Calculated properties

monoclinic Ge2Si4C (Cm), gallium dopant on a germanium site (next to 2 Ge and 2 Si), 25% Ga / DFT (LDA) / a: 12.25 angstrom / b-axis length: 3.505 angstrom / length of lattice vector c: 11.14 angstrom / average distance from the dopant site to its 4 nearest neighbors: 2.386 angstrom / relative change in mean atomic volume: -0.667 %
B2 nickel monoaluminide (Pm-3m), indium dopant on an aluminum site, 1 in 16 / DFT (LDA) / a: 2.855 angstrom / average distance from the dopant site to its 8 nearest neighbors: 2.551 angstrom / relative change in mean atomic volume: 1.830 %
W3MoSe8 (P-6m2), I substituting for Se (site 1 of 4), 1 in 24 / PBE+D3(BJ) / a: 3.281 angstrom / length of lattice vector c: 25.73 angstrom / average distance from the dopant site to its 3 nearest neighbors: 2.774 angstrom / relative change in mean atomic volume: 1.108 %
CdHg2SeTe2 (P3m1), N substituting for Se, 1 in 4 / DFT (r2SCAN) / a: 4.434 angstrom / length of lattice vector c: 11.12 angstrom / average distance from the dopant site to its 4 nearest neighbors: 2.206 angstrom / relative change in mean atomic volume: -5.200 %
hexagonal BaHfNi4Al6 (P6/mmm) / DFT-PBEsol / a: 5.268 angstrom / length of lattice vector c: 7.939 angstrom
monoclinic Hf4CN3 (C2/m) / DFT (r2SCAN) / a: 5.568 angstrom / b-axis length: 3.216 angstrom / length of lattice vector c: 10.64 angstrom / D_calc: 13.59 g/cm^3 / average distance from each atom to its closest neighbor: 2.259 angstrom / average nearest-neighbor distance around Hf (CN = 6): 2.272 angstrom
cubic LuReNiAl (F-43m) / DFT-PBEsol / a: 6.270 angstrom / D_calc: 12.04 g/cm^3 / average distance from each atom to its closest neighbor: 2.715 angstrom / minimum distance between any two atoms: 2.715 angstrom
Mg2Pb, (110) film, about 10 Å thick / DFT-PBE / a: 4.890 angstrom / b-axis length: 6.915 angstrom / average distance from each atom to its closest neighbor: 2.957 angstrom / vertical distance between the top and bottom atoms: 7.823 angstrom
orthorhombic InGa2Al2As5 (Imm2) / DFT-PBE / a: 4.115 angstrom / b-axis length: 4.119 angstrom / length of lattice vector c: 29.20 angstrom
MgSnO3 (R32), Ga substituting for Sn, 12.5% Ga / DFT-PBEsol / a: 5.233 angstrom / length of lattice vector c: 14.14 angstrom / average distance from the dopant site to its 6 nearest neighbors: 2.037 angstrom / relative change in mean atomic volume: -1.224 %
orthorhombic ordered Zr0.5Ti0.5Si2 (F222), scandium dopant on a zirconium site, 1 in 6 / DFT-PBE / a: 4.962 angstrom / b-axis length: 8.499 angstrom / length of lattice vector c: 8.802 angstrom / average distance from the dopant site to its 10 nearest neighbors: 2.761 angstrom / relative change in mean atomic volume: -0.169 %
orthorhombic W2MoSi6 (C222) / DFT-PBEsol / a: 4.576 angstrom / b-axis length: 7.934 angstrom / length of lattice vector c: 6.593 angstrom